{"formula": "tetragonal MgFe4Sn6(0 0 1) surface", "sg": "I-42m", "case": "t_film = 9.5 Å", "xc": "HISS", "work function [eV]": 4.48}
{"formula": "Sc3RuAg2", "case": "(110) film, about 9 Å thick, orientation given in the ordered crystal's axes, with magnesium in place of the outermost silver", "xc": "r²SCAN", "work function [eV]": 4.20}
{"formula": "tetragonal EuFe2P2(1 0 1) surface", "sg": "I4/mmm", "case": "t_film = 3.5 Å", "xc": "r²SCAN", "work function [eV]": 4.41}
{"formula": "tetragonal SrLa3Zn2(1 0 1) surface", "sg": "P4/mmm", "case": "t_film = 7.2 Å", "xc": "GGA-PBEsol", "work function [eV]": 3.08}
{"formula": "tetragonal Zr4WZn3(1 1 0) surface", "sg": "P4/mmm", "case": "t_film = 9.5 Å", "xc": "HSE", "work function [eV]": 4.24}
{"formula": "Ge9C", "case": "(010) film, about 8 Å thick, with silicon in place of the outermost germanium", "xc": "GGA-PBEsol", "work function [eV]": 4.67}
{"formula": "tetragonal SrCuGaN(1 0 0) surface", "sg": "P4/nmm", "case": "t_film = 15.0 Å", "xc": "r²SCAN+SOC", "work function [eV]": 2.74}
{"formula": "TaSn2", "sg": "P6222", "case": "(0001) surface, 12.3 Å film", "xc": "r²SCAN", "work function [eV]": 4.27}
{"formula": "tetragonal Cd2SeTe(1 0 0) surface", "sg": "P4/nmm", "case": "t_film = 6.2 Å", "xc": "SCAN+rVV10", "work function [eV]": 5.00}
{"formula": "tetragonal IrRh4Al5(1 0 1) surface", "sg": "P4/mmm", "case": "t_film = 11.7 Å", "xc": "HSE", "work function [eV]": 3.53}
{"formula": "trigonal Pb2SnSTe2(11-20) surface", "sg": "P-3m1", "case": "t_film = 6.6 Å", "xc": "SG4", "work function [eV]": 4.09}
{"formula": "Mo3IrPt2", "sg": "P2/m", "case": "(100) surface, 9.7 Å film", "xc": "r²SCAN", "work function [eV]": 5.08}
{"formula": "Sr3MgIn2", "sg": "P4/mmm", "case": "(110) surface, 5.7 Å film", "xc": "vdW-DF-cx", "work function [eV]": 1.64}
{"formula": "Ti2Pt2In", "case": "(100) film, about 7 Å thick, orientation given in the ordered crystal's axes, with gold in place of the outermost platinum", "xc": "GGA-PBEsol", "work function [eV]": 4.39}
{"formula": "trigonal IrAg2CuAl4(11-20) surface", "sg": "P3m1", "case": "t_film = 10.5 Å", "xc": "HSE", "remark": "doubtful: the cells may differ in a second way, such as a distortion that only some of them made, so their differences needn't come from the stated change", "work function [eV]": 4.55}
{"formula": "Th2Pd2In", "sg": "P4/mbm", "case": "(100) surface, 15.6 Å film", "xc": "r²SCAN", "work function [eV]": 3.16}